{"formula": "Cd3Se2S", "sg": "Cc", "xc": "a model fitted to full electron-phonon transport (PBEsol, on bands fitted to HSE06's)", "best power factor with electrons, as a mean over directions, by a model fitted to full matrix elements [μW/(cm K²)]": 5.3}
{"formula": "Ti3C2", "sg": "P-3m1", "xc": "r2SCAN", "volume [Å³ per atom]": 12.1}
{"formula": "Ni2Ir", "sg": "Immm", "xc": "r2SCAN", "volume [Å³ per atom]": 12.0}
{"formula": "Hf2CBi", "sg": "P63/mmc", "xc": "r2SCAN", "phonon-limited resistivity at 300 K along the best direction in r2SCAN [μΩ cm]": 14.46}
{"formula": "Mn3Co4Si", "sg": "I4/mmm", "xc": "r2SCAN+DMFT at 600 K with a fixed double counting", "daylight transmittance of a metal's 10 nm film by DMFT [%]": 18, "paramagnet's gap in DMFT's optics [eV]": 0.0, "weight of the conductivity under 0.5 eV by DMFT, as a share of the bands' [%]": 39, "absorption coefficient at 5000 nm by DMFT [per μm]": 22.4, "reflectance at 5000 nm by DMFT [%]": 80, "solar absorptance of a flat surface by DMFT [%]": 36.8}
{"formula": "Ca6HfS8", "sg": "Fm-3m", "xc": "r2SCAN", "lattice thermal conductivity along a at 300 K by the Boltzmann equation in r2SCAN [W/(m K)]": 5.46, "lattice thermal conductivity along b at 300 K by the Boltzmann equation in r2SCAN [W/(m K)]": 5.46, "lattice thermal conductivity along c at 300 K by the Boltzmann equation in r2SCAN [W/(m K)]": 5.46, "free path beyond which half of the heat is carried at 300 K by the Boltzmann equation in r2SCAN [nm]": 26.6, "mean lattice thermal conductivity with one isotope of each element at 300 K by the Boltzmann equation in r2SCAN [W/(m K)]": 5.56, "share of the heat-carrying phonons' scattering that is by four-phonon collisions at 300 K by the Boltzmann equation in r2SCAN [%]": 6.3}
{"formula": "HfTi2Ge", "sg": "Cmcm", "xc": "r2SCAN", "volume [Å³ per atom]": 17.7}
{"formula": "Na4CuO3", "sg": "Cc", "xc": "r2SCANh", "volume [Å³ per atom]": 14.3}
{"formula": "MgGa2Te2S2", "sg": "P-3m1", "xc": "MPB, on r2SCAN+rVV10 with the gap of HSE06", "least pitch of two waveguides at 1310 nm [nm]": 1253}
{"formula": "Hf3CuO", "sg": "Cmcm", "xc": "the bands' velocities (r2SCAN, with PBEsol's spin-orbit correction)", "plasma energy in r2SCAN, with any correction for spin-orbit coupling [eV]": 3.40}
{"formula": "orthorhombic BaPbO3", "lab value": "BaPbO3 (perovskite type): density 8.352 g/cm³ (X-ray cell volume)", "xc": "r2SCAN0", "calculated least direct gap [eV]": 1.22, "density [g/cm³]": 8.54, "energy above competing phases [meV/atom]": -33}
{"formula": "Sc3MgC4(101) surface", "sg": "Immm", "xc": "r2SCAN", "work function [eV]": 3.09}